reaction tmm* → CH2C(CH)CH2* + H* on Al-terminated NiAl(100), tmm: trimethylenemethane by RPBE//rev-vdW-DF2 (remark: not checked against measurements) -> reaction energy at infinite separation of the adsorbed species -0.05 eV